DFT results

| Compound | System | Theory | Remark | Lattice thermal conductivity at 300 K (free paths limited by boundaries to 20 nm) [W/(m K)] | Lattice thermal conductivity at 300 K (free paths limited by boundaries to 100 nm) [W/(m K)] | Lattice thermal conductivity at 300 K (free paths limited by boundaries to 1000 nm) [W/(m K)] |
|---|---|---|---|---|---|---|
| 4H-SiC | Cd-for-Si substitution (CdSi), 4H polytype, hexagonal (h) Si site, charge +1, 3 unpaired electrons, no free-carrier scattering, 1e20 defects/cm³, averaged over directions | PBEsol (partly with r2SCAN force constants) + T-matrix and Boltzmann transport | the same calculation in r2SCAN missed its lab check on dopants that give free carriers; the defect's scattering is probably a little low; leaves out scattering by the defect's spin or reorientation; from a small supercell, whose images affect the defect strongly; sensitive to a small gap between the defect's levels | 24.3 | 50.5 | 80.5 |